## Ca11ThC24 (C2/m)
r2SCANh results
calculated band-gap energy: 0.3 eV

## orthorhombic Sc3InO2 (scandium indium oxide) (#59), (011) facet
r2SCAN results
remark: perhaps lowered by a distortion
surface energy: 1.2 J/m²

## BaCe2Ir5 (R-3m)
r2SCAN results
remark: the magnetic order is undecided
maximum local moment m_max: 0.36 Bohr magnetons
saturation magnetic polarisation Js: 0.04 T
absolute value of the spin polarization at EF: 15 %

## rhombohedral Mn3In3TiSbO12 (#146), elements: metals
r2SCAN+U results
energy cost of the most favourable interchange of two atoms of different species: 0.11 eV